Simulation summary

compound & symmetry & method & result \\
\hline
PtRuNi2Si4 & Pm, no. 6 & PBE & lattice constant a 5.452 Å; lattice constant b 3.190 Å; lattice constant c 6.179 Å; density 8.126 g/cm³; mean distance to the nearest neighbour 2.361 Å; β of the conventional cell 90.45 ° \\
Cs3FeZn2F9 & P63/mmc & PBE+U & volume 16.7 Å³ per atom \\